DFT results

| Formula | Space group | Case | Method | Remark | Result |
|---|---|---|---|---|---|
| MoPtAu | Cmmm | - | GGA-PBEsol | - | Debye temperature from elastic constants 300.7 K |
| BaCa2NP | P4/mmm | at 4.5 GPa | HSE | - | cell volume per atom 22.9 Å3/atom |
| Co4CrHf5 | P4/mmm | - | r²SCAN | - | magnetization M 0.52 μB per atom |
| Rh5ZnTi2 | I4/mmm | - | PET-OMAD-S (machine-learned potential) | - | elastic modulus C44 140.6 GPa; VRH Poisson's ratio 0.285; polycrystalline P-wave velocity 5.901 km s⁻¹; transverse acoustic velocity v_T in polycrystalline form 3.234 km s⁻¹; Debye temperature from elastic constants 449.1 K |
| Sn4AuPt2 | R-3m | +1% biaxial strain parallel to (0001) | PET-OMat-S (machine-learned potential) | - | cell volume per atom 23.1 Å3/atom |
| CrAuSe4 | P2/m | spins parallel | GGA-PBEsol | - | magnetization M 0.48 μB per atom |
| FeCo4Pt | P6/mmm | - | PET-OMat-S (machine-learned potential) | without LO-TO splitting | top zone-centre optical mode 283 1/cm |
| Cu3Au-type PtNi3 | - | - | DFT-LDA | - | electronic density of states near the Fermi level (within about 0.2 eV) 1.730 states/eV per atom; spin polarization P close to the Fermi level -51.60 %; maximum local spin moment 0.555 μB |
| PtCo2Fe3Mn2 | C2/m | - | r²SCAN | - | theoretical E_g 0.00 eV |
| Y4Sb3Se | Pmm2 | - | r²SCAN | - | cell volume per atom 29.4 Å3/atom |
| Mg2BaP2O8 | P-3 | -1% biaxial strain parallel to (0001) | HSE06+BSE | - | exciton binding energy (lowest direct state) 1.182 eV; E_X (lowest bright state) 5.560 eV; refractive index at λ = 589 nm from the Bethe–Salpeter equation 1.629 |
| β-tin Si | I41/amd | - | r2SCAN+rVV10 | - | electronic density of states near the Fermi level (within about 0.4 eV) 0.335 states/eV per atom; total-energy difference E − E_Pm-3m -45.22 meV atom⁻¹ |
| TiMo2SiC4 | P3m1 | - | SCAN | - | electronic density of states near the Fermi level (within about 0.2 eV) 0.511 states/eV per atom |
| MnSb4Se7 | C2/m | parallel spin alignment | GGA-PBEsol | - | magnetization M 0.42 μB per atom |
| CuAg | P21/m | - | EAM (force field) | doubtful | cell volume per atom 14.9 Å3/atom |
| Zn5MgS6 | C222 | - | HSE | - | theoretical minimum direct band gap 3.538 eV; hole effective mass (harmonic mean over directions) 0.440 m_e; median optical transition energy 7.605 eV |